Computed values

| Formula | Symmetry | System | Functional | Remark | Result |
|---|---|---|---|---|---|
| Mg1 O3 Zr1 | P4mm, No. 99 | - | vdW-DF2 | - | computed energy gap 2.30 eV |
| Ge1 Pb1 Pt5 | P4/mmm, No. 123 | - | HISS | - | wavenumber of the lowest-lying optical phonon at the Brillouin zone centre (negative if imaginary) 63.89 1/cm |
| Cr1 Mg5 Ni2 O8 | P4/mmm, No. 123 | - | DFT-PBEsol | - | wavenumber of the lowest-lying optical phonon at the Brillouin zone centre (negative if imaginary) 142.5 1/cm |
| Nb2Co4AlGa | I-4m2 | - | DFT-PBEsol | - | E$_{f}$ -0.30 eV per atom |
| Hg2 S1 Te3 Zn2 | R3m, No. 160 | - | PET-OMAD-S (machine-learned potential) | - | E$_{f}$ -0.25 eV per atom |
| Co2 Ga1 Ir2 Ti2 Zn1 | P-4m2, No. 115 | - | OFR2 | - | mean atomic volume 13.1 Å³ per atom |
| Co4 Fe3 Pt1 | P4/mmm, No. 123 | - | PET-OMat-S (machine-learned potential) | without LO-TO splitting | highest Γ-point phonon frequency 292 1/cm |
| Pb4CdS2Se3 | R3m | - | DFT-PBEsol | - | directional harmonic mean hole mass ⟨1/m$_{h}$*⟩⁻¹ 0.204 m0 |
| Au4 In2 La1 | I4/mmm, No. 139 | - | DFT-r2SCAN | - | DOS near E$_{F}$ (about ±0.2 eV) 0.303 states/eV per atom |
| Ni3 Pb4 Pd1 Pt4 | I4mm, No. 107 | +1.5% biaxial strain in the (100) plane | DFT-r2SCAN | - | DOS near E$_{F}$ (about ±0.4 eV) 0.748 states/eV per atom; energy relative to the unstrained structure 1.964 meV/atom; average in-plane normal stress (+ tensile, − compressive) 1.077 GPa |
| C15H15N3O2 | P-1 | at 3 GPa | r2SCAN+D3(BJ) | - | average electron effective mass 2.16 m0 |
| Mo1 Re1 S2 Te2 | Imm2, No. 44 | -0.8% biaxial strain in the (001) plane | DFT-r2SCAN | - | computed energy gap 0.00 eV |
| Hf2Mo | C2/m | - | DFT-PBEsol | - | DOS near E$_{F}$ (about ±0.2 eV) 0.903 states/eV per atom |
| In1 Pt2 U1 | I4/mmm, No. 139 | +2% biaxial strain in the (001) plane | DFT-r2SCAN | - | net magnetization 0.00 μB per atom |
| Cu2 Mg1 Y1 | P6$_{3}$/mmc, No. 194 | at 20 GPa | DFT-r2SCAN | - | DOS near E$_{F}$ (about ±0.2 eV) 0.657 states/eV per atom |
| C2 Mg2 Nb1 Zr3 | P3m1, No. 156 | P3m1 order with 17% unlike pairs | DFT-r2SCAN | - | mean atomic volume 18.3 Å³ per atom |